DFT results

Calculations on the band of the rock of AsH2 bonded to Si (one mode per cell) at the reacting site after the step AsH3(g) → AsH2* + H* (at the two atoms of one dimer (bare Si and bare Si)) on silicon (001) (clean, 2x1 reconstruction) (supercell cross-section 2.4 nm²) with r2SCAN+rVV10 (remark: not checked against measurements; this method's intensities are noisy on Si and Ge, and weak ones by twofold or more; the product may have lower forms) yield a per-cell infrared absorption intensity for light polarized normal to the surface of 1.9 km/mol.